Computed values

[r2SCAN with HSE06 band edges] scandium selenite in P63/m, Mg_Sc, in the growth that favours it most (remark: further charges may be stable): defect formation energy at mid-gap = 0.13 eV
[r2SCAN] Al2 Pt2 Y1 in I4/mmm: zz component of the Pt electric-field-gradient tensor in its principal axis system = -14.3 ×10²¹ V/m², Pt-site field-gradient asymmetry parameter = 0.00
[r2SCAN] KTl3Mn2Cl9 in P-3m1: total magnon bandwidth W_mag = 78 meV, quadratic spin-wave dispersion coefficient = 60 meV Å², A_exch = 0.51 pJ/m
[r2SCAN] B1 Ir1 Ru2 Zr1 in P4/mmm: unsigned quadrupole coupling constant (QCC) of Ru = 57.8 MHz, highest pure quadrupole resonance frequency of ruthenium = 15.7 MHz, zz component of the Ir electric-field-gradient tensor in its principal axis system = -17.2 ×10²¹ V/m², Ir-site field-gradient asymmetry parameter = 0.00, unsigned quadrupole coupling constant (QCC) of Ir = 339 MHz, highest pure quadrupole resonance frequency of iridium = 169 MHz
[r2SCAN+rVV10] Au1 I1 Te1 in P21/c, 197Au Mössbauer parameters: quadrupole splitting ΔEQ of Au = 2.10 mm/s, zz component of the Au electric-field-gradient tensor in its principal axis system = 19.6 ×10²¹ V/m², Au-site field-gradient asymmetry parameter = 0.28
[r2SCAN] As1 F1 La1 Ru1 in P4/nmm: elastic anisotropy index Aᵁ = 0.68
[r2SCAN] Cu3 Ga3 Se8 Si1 in P-4: hole-polaron mass m_pol = 1.0 m_0
[r2SCAN with HSE06 band edges] CaZn3O4 in Cm, interstitial Ca, in the growth that favours it most (remark: further charges may be stable): defect formation energy at mid-gap = 0.10 eV